First-principles data

A (10-10) slab of Sr2Ni3 (space group P-3m1) (14.0 Å thin film) was studied in PBEsol, where its computed energy band gap equals 0.00 eV.
Within HSE06, the (010) surface of TaNbMoP3 (space group Cm) (8.2 Å film) is found to have a computed energy band gap of 0.00 eV.
Within HSE06, Sc3CAs (space group Cmcm) is found to have a computed energy band gap of 0.00 eV.
Within rev-vdW-DF2, La2Pd2SiGe3 (space group Amm2) is found to have a computed energy band gap of 0.00 eV.
PtPdAuGa (space group P4mm) was studied in HSE12s, where its computed energy band gap equals 0.00 eV.
Y3IrPd2Al3 (space group P-62m) was studied in HISS, where its computed energy band gap equals 0.00 eV.
Within HSE06, Ir2YO6 (space group P-31m) is found to have a computed energy band gap of 0.39 eV.
Within HSE06, a (110) slab of ScPdIn2 (space group C2/m) (9.0 Å thin film) is found to have a computed energy band gap of 0.00 eV.
Experiment gives HfO2 (phase not stated) a band gap of 6.0 eV (gate dielectric). cotunnite HfO2 (space group Pnma) was studied in HSE06, where its computed energy band gap equals 5.01 eV.
A (010) slab of Au3In2Sb (space group Cmcm) (7.4 Å thin film) was studied in HSEsol, where its computed energy band gap equals 0.00 eV.
Within HSE06, BaAgSbSe3 (space group P21/m) is found to have a computed energy band gap of 1.43 eV.
A (11-20) slab of YNi2Ga (space group R-3m) (12.3 Å thin film) was studied in PBEsol+DMFT, where its computed energy band gap equals 0.00 eV.
A (110) slab of MgPb4S4Se (space group C2/m) (11.6 Å thin film) was studied in HSE06, where its computed energy band gap equals 1.95 eV.
Ba3LaAg4 (space group P4/mmm) was studied in HISS, where its computed energy band gap equals 0.00 eV.
Within DD-r2SCANH, Cs2PtF4BrCl (space group I4mm) is found to have a computed energy band gap of 4.96 eV.
VGaF6 (space group P-1) was studied in GW (G₀W₀@r2SCAN), where its computed energy band gap equals 4.84 eV.
A (11-20) slab of ordered In0.4Al0.6P (space group R3m) (8.0 Å thin film) was studied in optB88-vdW, where its computed energy band gap equals 1.51 eV.
TiVIn (space group I4mm) was studied in LDA, where its computed energy band gap equals 0.00 eV.
Within LDA, a (11-20) slab of β-uranium disilicide (space group P6/mmm) (6.0 Å thin film) is found to have a computed energy band gap of 0.00 eV.
A (001) slab of CaCo4Sn6 (space group I-42m) (4.6 Å thin film) was studied in r2SCAN, where its computed energy band gap equals 0.00 eV.
The (110) surface of Rb2HgO2 (space group I4/mmm) (5.8 Å film) was studied in HSE12s+SOC, where its computed energy band gap equals 3.60 eV.
Within HSEsol, a (100) slab of GeSi5 (space group Pmn21) (slab thickness 7.7 Å, H-passivated) is found to have a computed energy band gap of 1.83 eV.
Within HSEsol, AlGaSSe2 (space group Cc) is found to have a computed energy band gap of 2.72 eV.
A (100) slab of TiNbMoCo (space group Imm2) (9.6 Å thin film) was studied in HSE06, where its computed energy band gap equals 0.00 eV.